{"compound": "aluminum nitride", "space_group": "#187", "method": "DFT (PBE)", "remark": "doubtful: it includes the strain energy of another functional's geometry", "ΔE relative to the WZ phase [meV per atom]": 780.9}
{"compound": "zinc-blende gallium(III) nitride", "space_group": "#216", "method": "DFT (PBE)", "ΔE relative to the WZ phase [meV per atom]": 5.12}